When langbeinite-type Be₃Mg₂K₂F₁₂ is calculated with DFT (r2SCAN), the heat of formation is -3.56 eV per atom. When tetragonal RuNiGe₄ (I4/mcm, tetragonal) is calculated with DFT (r2SCAN), the heat of formation is -0.09 eV per atom. We ran r2SCAN+rVV10 on triclinic C₁₂H₁₄N₂O₃S (P1̄, triclinic) and found that its heat of formation is -0.25 eV per atom. We ran DFT (r2SCAN) on tetragonal Zn₈AgCu₄ (I4/mmm, tetragonal) and found that its heat of formation is -0.07 eV per atom. When monoclinic TaMg₂Na₃O₆ (C2/m, monoclinic) is calculated with DFT (r2SCAN), the heat of formation is -2.67 eV per atom. We ran r2SCAN+rVV10 on triclinic C₁₅H₁₃ClO₅ (P1̄, triclinic) and found that its heat of formation is -0.29 eV per atom. We ran r2SCAN+rVV10 on orthorhombic Hg₂MgS₃ (Imm2, orthorhombic) and found that its heat of formation is -0.67 eV per atom. We ran DFT (r2SCAN) on Ca2Pd3Ge4Si (P-4m2) and found that its heat of formation is -0.57 eV per atom. When triclinic CoZnGe₂O₆ (P1̄, triclinic) is calculated with r2SCAN+U, the heat of formation is -1.75 eV per atom. When monoclinic Au₂Na₂P₂S₆ (C2, monoclinic) is calculated with DFT (r2SCAN), the heat of formation is -0.59 eV per atom. When monoclinic RbSbBr₆ (C2/c, monoclinic) is calculated with r2SCAN+rVV10, the heat of formation is -0.91 eV per atom. When tetragonal Rh₃Mn₂Ti (P4/mmm, tetragonal) is calculated with DFT (r2SCAN), the heat of formation is -0.65 eV per atom.